First-principles data

According to GGA-PBEsol, Fe2CuCo2NiCdGa in Pmm2 (1 + 1 superlattice) has a mean nearest-neighbour (NN) distance of cadmium for a coordination number of 12 of 2.633 Å.